Calculated properties

According to DFT (r2SCAN), a (112̄1)-oriented surface of tantalum molybdenum arsenide TaMoAs₂ (P6̄m2, #187) has a surface energy of 1.86 J/m2.

At the r2SCAN+U+rVV10 level, a (111̄)-oriented surface of Na₂WOF₆ (Cm, #8) shows a surface energy of 0.23 J/m2.

According to r2SCAN+rVV10, a (101)-oriented surface of magnesium titanium nitride MgTiN₂ (I4̄2d, #122) has a surface energy of 2.48 J/m2.

At the r2SCAN+rVV10 level, the (310) surface of Sc2TcNi (Fm-3m) (no spin) shows a surface energy of 2.08 J/m2.

According to DFT (r2SCAN), the (100) surface of NbO (Pm-3m) has a surface energy of 1.67 J/m2.

At the r2SCAN+rVV10 level, the (110) surface of KBaYWO6 (P42/mmc) shows a surface energy of 1.24 J/m2.

According to DFT (r2SCAN), a (112̄1)-oriented surface of Ga₃O₃N (P6₃/m, #176) has a surface energy of 1.24 J/m2.

According to DFT (r2SCAN), a (101̄)-oriented surface of BaSiO₃ (barium metasilicate) (C2/c, #15) has a surface energy of 0.58 J/m2.

At the r2SCAN+rVV10 level, the (100) surface of In4ZrTiSe10 (P1) shows a surface energy of 0.42 J/m2.

According to DFT (r2SCAN), a (110)-oriented surface of Ca-In-Sn compound CaIn₄Sn₄ (I4/mmm, #139) has a surface energy of 0.35 J/m2.

According to r2SCAN+rVV10, the (100) surface of Te3Se3 (Cm) has a surface energy of 0.14 J/m2.

According to DFT (r2SCAN), a (110)-oriented surface of CoO₂ (cobalt(IV) oxide) (Pnma, #62) has a surface energy of 0.88 J/m2.

At the DFT (r2SCAN) level, a (041)-oriented surface of niobium nickel boride Nb₅Ni₂B₅ (Cmcm, #63) (spin polarization neglected) shows a surface energy of 3.38 J/m2.

According to DFT (r2SCAN), the (11-20) surface of ZnGe4Te5 (P3m1) has a surface energy of 0.31 J/m2.

At the DFT (r2SCAN) level, a (210)-oriented surface of strontium lanthanum oxide Sr₃LaO₄ (Pm3̄m, #221) shows a surface energy of 0.81 J/m2.

At the DFT (r2SCAN) level, the (100) surface of TlAlGe2O6 (I41/a) shows a surface energy of 0.97 J/m2.